* wurtzite gallium nitride (P6$_3$mc, no. 186), neutral V$_{\mathrm{Ga}}$ defect, 36-atom cell: PBE net μ$_{spin}$ per cell 3 Bohr magnetons, maximum spin magnetic moment on a single atom 0.482 Bohr magnetons
* indium monosulfide (P6$_3$/mmc, no. 194), sheet, 3 layers: PBE+D3 E$_{vac}$ − E$_{VBM}$ 5.8 eV
* HfSn$_4$S$_{10}$ (C2/m, no. 12), sheet, 1 layer: MACE-MPA-0+D3(BJ) (machine-learned potential) cleavage energy 0.4 J m-2
* Ga$_5$AlP$_6$ (P3m1, no. 156): AM05 calculated largest eigenvalue gap in the neighborhood of the Fermi level 1.281 eV, calculated E$_{gap}$ (HOMO-LUMO) 1.281 eV